DFT results

| compound | symmetry | system | functional | remark | result |
|---|---|---|---|---|---|
| C6H11NO5 | P1 | +1% [010] uniaxial strain | rVV10 | - | energy relative to the unstrained cell 0.111 meV/atom; uniaxial stress, positive in tension 0.408 GPa |
| Fe2Mn3Pt | P-3m1 | -2.4% (0001) biaxial strain | PET-OMat-S (machine-learned potential) | - | energy relative to the unstrained cell 18.69 meV/atom; mean in-plane stress, positive in tension -10.56 GPa |
| La2AgAuO4 | P-1 | +2% uniaxial strain along [010] | PET-MAD-S 1.6 (machine-learned potential) | - | energy relative to the unstrained cell 1.641 meV/atom; uniaxial stress, positive in tension 1.458 GPa |
| K2TlPO4 | Imm2 | +1.5% (001) biaxial strain, out-of-plane dimension fixed | MACE-MPA-0 (machine-learned potential) | - | energy relative to the unstrained cell 2.003 meV/atom; mean in-plane stress, positive in tension 1.123 GPa |
| Cr3Si-type Mo3Al | - | uniaxial strain ∥ [111]: +2%, transverse dimensions constant | EAM (force field) | - | energy relative to the unstrained cell 6.676 meV/atom; uniaxial stress, positive in tension 6.500 GPa |
| Ta8Nb3 | C2/m | -1% (001) biaxial strain | SevenNet-l3i5 (machine-learned potential) | - | energy relative to the unstrained cell 1.135 meV/atom; mean in-plane stress, positive in tension -1.032 GPa |
| Mg2SnSiN4 | I-4 | -4.5% biaxial strain in the (001) plane | vdW-DF2 | - | energy relative to the unstrained cell 31.74 meV/atom; mean in-plane stress, positive in tension -9.245 GPa |
| Ir4CoAl5 | P4/mmm | +2.4% (001) biaxial strain, out-of-plane dimension fixed | DFT-PBEsol | doubtful: two programs disagree under PBEsol | energy relative to the unstrained cell 23.49 meV/atom |
| Fe5PdNi6 | Cmmm | uniaxial strain ∥ [100]: -4.5%, transverse dimensions constant | EAM (force field) | - | energy relative to the unstrained cell 13.11 meV/atom; uniaxial stress, positive in tension -8.058 GPa |
| Pb4SnSe2Te3 | R-3m | +2.25% (0001) biaxial strain, out-of-plane dimension fixed | DFT (r2SCAN) | - | energy relative to the unstrained cell 9.804 meV/atom; mean in-plane stress, positive in tension 2.096 GPa |
| SnSi4C | Imm2 | -3.6% (001) biaxial strain | PET-OMAD-S (machine-learned potential) | - | energy relative to the unstrained cell 22.46 meV/atom; mean in-plane stress, positive in tension -5.617 GPa |
| Hg3Zn3S4Se2 | P3m1 | uniaxial strain ∥ [11-20]: +1.5%, transverse dimensions constant | PET-OMat-S+D3(BJ) (machine-learned potential) | - | energy relative to the unstrained cell 1.326 meV/atom; uniaxial stress, positive in tension 1.183 GPa |
| CsIrF6 | R-3m | +1.5% [0001] uniaxial strain | MACE-MPA-0 (machine-learned potential) | - | energy relative to the unstrained cell 0.379 meV/atom; uniaxial stress, positive in tension 0.377 GPa |
| CsSbTe2 | R3m | [0001], [11-20] shear strain component = +2.4% | PET-MAD-S 1.6 (machine-learned potential) | - | energy relative to the unstrained cell 1.174 meV/atom; shear stress 0.394 GPa |
| SnGeBi4Se8 | - | sheet, +4% biaxial strain in its plane | r²SCAN+D3(BJ) | - | energy relative to the unstrained cell 20.36 meV/atom; mean in-plane stress, positive in tension 3.886 N/m |
| HgZn4S2Te3 | R3m | +0.5% biaxial strain in the (0001) plane | Stillinger-Weber (force field) | - | energy relative to the unstrained cell 0.591 meV/atom; mean in-plane stress, positive in tension 0.724 GPa |
| AuBe5-type UNi5 | - | +3% (111) biaxial strain | LDA+SOC | - | energy relative to the unstrained cell 23.14 meV/atom; mean in-plane stress, positive in tension 9.898 GPa |
| GaAl5SbAs5 | Pmm2 | +3% shear strain between [100] and [010] | GFN1-xTB (tight binding) | - | energy relative to the unstrained cell 1.138 meV/atom; shear stress 0.534 GPa |
| VCoGe | Pnma | -2.4% (001) biaxial strain, out-of-plane dimension fixed | MACE-MPA-0 (machine-learned potential) | - | energy relative to the unstrained cell 18.32 meV/atom; mean in-plane stress, positive in tension -10.09 GPa |
| double perovskite Cs2NaYBr6 | - | +1.6% (001) biaxial strain, out-of-plane dimension fixed | PET-OMat-S (machine-learned potential) | - | energy relative to the unstrained cell 2.031 meV/atom; mean in-plane stress, positive in tension 0.501 GPa |
| C8H6BrN3O2 | P-1 | -2.4% biaxial strain in the (001) plane | rVV10 | - | energy relative to the unstrained cell 1.745 meV/atom; mean in-plane stress, positive in tension -1.242 GPa |
| V2Pd3 | I4/mmm | -3% [110] uniaxial strain | PET-MAD-S 1.6 (machine-learned potential) | - | energy relative to the unstrained cell 5.750 meV/atom; uniaxial stress, positive in tension -4.149 GPa |
| La5Y3Sb8 | R-3m | +1.5% (0001) biaxial strain | PET-OMAD-S (machine-learned potential) | - | energy relative to the unstrained cell 1.514 meV/atom; mean in-plane stress, positive in tension 0.442 GPa |
| ScSb3Se4Te2 | - | sheet, +2% uniaxial strain in its plane, at right angles to a shortest lattice vector | MACE-MPA-0+D3(BJ) (machine-learned potential) | - | energy relative to the unstrained cell 1.911 meV/atom; uniaxial stress, positive in tension 1.069 N/m |